DFT results

Calculations on Ru(dmbd)(CO)3 adsorbed on Ru(10-15) precovered with 1.2 dmbd per nm² (1.69 nm² cell, dmbd: 2,3-dimethylbutadiene) with rev-vdW-DF2 (remark: this method missed its lab check on clean surfaces; an adsorbed state may be short-lived) yield an adsorbate binding energy (negative = attractive) of -4.23 eV.